PtRu [P4/mmm]; AM05 (remark: doubtful: it includes the strain energy of another functional's geometry); alloy formation energy referenced to the Fm-3m phases of platinum and ruthenium 11.85 meV atom⁻¹